First-principles data

DFT-HSE06 run on Al3InGaAs5 (Pm) (remark: doubtful: it includes the strain energy of another functional's geometry) finished: formation energy referenced to the Cm phases of In4GaAs5 and Al4GaAs5 = 5.390 meV/atom